## Zr8Si7Ge (C2/m)
PBEsol results
density: 5.814 g/cm³
mean distance to the nearest neighbour: 2.705 Å
lattice constant a: 9.696 Å
lattice constant b: 7.800 Å
lattice constant c: 8.490 Å
β of the conventional cell: 117.3 °

## Ti2LaKO6 (P4/mmm)
PBE results
density: 5.042 g/cm³
mean distance to the nearest neighbour: 2.114 Å
lattice constant a: 3.931 Å
lattice constant c: 7.881 Å
mean distance from the Ti site to its 6 nearest neighbours: 1.975 Å

## GeSn3O4 (P4/mmm)
PBE results
density: 6.333 g/cm³
mean distance to the nearest neighbour: 2.387 Å
lattice constant a: 3.549 Å
lattice constant c: 10.26 Å
mean distance from the Ge site to its 6 nearest neighbours: 2.433 Å

## KB3C5 (Amm2)
PBEsol results
density: 1.722 g/cm³
mean distance to the nearest neighbour: 1.631 Å
lattice constant a: 5.421 Å
lattice constant b: 4.911 Å
lattice constant c: 9.530 Å
mean distance from the K site to its 12 nearest neighbours: 3.106 Å

## antiperovskite InSc3N, (001) biaxial strain, ε = -1.5%
PBEsol results
density: 5.201 g/cm³
mean distance to the nearest neighbour: 2.365 Å
shortest distance from In to its first shell of neighbours: 3.076 Å
longest distance from In to its first shell of neighbours: 3.111 Å
strain normal to the (001) plane: 0.734 %

## WTiN2 (P4/mmm)
PBEsol results
density: 11.20 g/cm³
mean distance to the nearest neighbour: 2.125 Å
lattice constant a: 3.010 Å
lattice constant c: 4.250 Å
mean distance from the W site to its 6 nearest neighbours: 2.127 Å

## wurtzite indium arsenide (P63mc)
PBE results
density: 5.345 g/cm³
mean distance to the nearest neighbour: 2.673 Å
lattice constant a: 4.359 Å
lattice constant c: 7.163 Å
mean distance from the As site to its 4 nearest neighbours: 2.675 Å
experiment: a = 4.274 Å (wurtzite); InAs (sphalerite, F-43m): density 5.66 g/cm³

## PbCsI2Br (Pmmm), initial space group P21/m
PBEsol results
density: 5.097 g/cm³
mean distance to the nearest neighbour: 3.280 Å
lattice constant a: 4.543 Å
lattice constant b: 5.826 Å
lattice constant c: 8.294 Å
shortest distance from Pb to another atom: 2.913 Å